DFT results

LiCu2F6 (P321) by r2SCAN -> electronic density of states near the Fermi level (within about 0.2 eV) 0.247 states/eV per atom, electron spin polarization in an energy window around E_F -100 %, largest atomic spin magnetic moment 1.013 Bohr magnetons